Calculated properties

Q: What does HSE06 on r2SCAN geometries give for Zn<sub>2</sub>SnO<sub>4</sub> (P<sub>4122</sub>):H_O 3.12%, 1.5×10²¹ cm⁻³ (neutral dopants in a periodic supercell, site with 3 Zn and 1 Sn neighbours, lattice fixed at the undoped host's r2SCAN values, site symmetry 1, without spin-orbit coupling) (remark: not checked against measurements)?
A: The Fermi level above the conduction band edge (undoped host with as many electrons in jellium) is 1.439 eV.

Q: What does TASK on r2SCAN geometries give for α-Ga<sub>2</sub>O<sub>3</sub> (R-3c) with Hf at 6.25% of the Ga positions and a dopant density of 2.6 × 10²¹ /cm³ (periodically repeated neutral dopants, lattice constants fixed at the undoped r2SCAN values, no SOC) (remark: not checked against measurements)?
A: The Fermi level above the conduction band edge is 1.609 eV.

Task: estimate the r²SCAN result for heavily silicon-doped BP (F-43m, 1.3×10²¹ dopant atoms/cm³ on 3.12% of the boron sites) (periodically repeated neutral dopants, lattice constants fixed at the undoped r2SCAN values, no SOC) (remark: not checked against measurements).
Answer: Fermi level above the conduction band edge (undoped host with as many electrons in rigid bands) 0.304 eV and density of states at the Fermi level (undoped host with as many electrons in rigid bands) 6.9e+21 per eV per cm³

Q: What does LAK on r2SCAN geometries give for bulk BP (F-43m) in which 1.56% of the phosphorus sites are occupied by selenium (impurity density 6.7×10²⁰ cm⁻³) (periodically repeated neutral dopants, lattice constants fixed at the undoped r2SCAN values, no SOC) (remark: not checked against measurements)?
A: The Fermi level above the conduction band edge (undoped host with as many electrons in jellium) is 0.188 eV.

Task: estimate the HSE06 on r2SCAN geometries result for cubic SrTiO<sub>3</sub> (Pm-3m) with a 4.17% F fraction on the O sublattice (2.1×10²¹ cm⁻³) (periodically repeated neutral dopants, lattice constants fixed at the undoped r2SCAN values, no SOC) (remark: not checked against measurements; forms that distort the whole host were lower).
Answer: Fermi level above the conduction band edge (undoped host with as many electrons in rigid bands) 0.242 eV and density of states at the Fermi level (undoped host with as many electrons in rigid bands) 1.5e+22 per eV per cm³

Q: What does TASK on r2SCAN geometries give for Pmc2₁ MgZnO<sub>2</sub> with an Sb-for-Zn substitution level of 3.12% (6.6×10²⁰ cm⁻³) (long-range-ordered alloy, q = 0 dopant with periodic images, r2SCAN lattice of the undoped host, site point group m, no SOC) (remark: not checked against measurements; another form is close in energy, and other methods may prefer it)?
A: The Fermi level above the conduction band edge (undoped host with as many electrons in jellium) is 0.691 eV.

Task: estimate the LAK on r2SCAN geometries result for R3m InGaZnO<sub>4</sub> with Ta substituted for 4% of the Ga atoms (4.9×10²⁰ cm⁻³) (host crystal with unmixed Ga and Zn layers at its undoped r2SCAN lattice constants, regularly spaced neutral dopants, without spin-orbit effects) (remark: not checked against measurements).
Answer: Fermi level above the conduction band edge (undoped host with as many electrons in rigid bands) 1.107 eV and density of states at the Fermi level (undoped host with as many electrons in rigid bands) 1.7e+21 per eV per cm³

Task: estimate the HSE06 on r2SCAN geometries result for iodine-doped cubic-phase ZnS (F-43m) (I on 3.12% of S sites, 8.0×10²⁰ I atoms per cm³) (periodically repeated neutral dopants, lattice constants fixed at the undoped r2SCAN values, no SOC) (remark: not checked against measurements).
Answer: Fermi level above the conduction band edge (undoped host with as many electrons in rigid bands) 1.032 eV and density of states at the Fermi level (undoped host with as many electrons in rigid bands) 2.6e+21 per eV per cm³